crystal	space group	method	remark	E_mix (ref. Nb2Pt and Ta2Pt, both P4/nmm) [meV/atom]
tetragonal ordered Ta0.25Nb1.75Pt	I4mm, tetragonal	optB88-vdW	doubtful: it includes the strain energy of another functional's geometry	5.299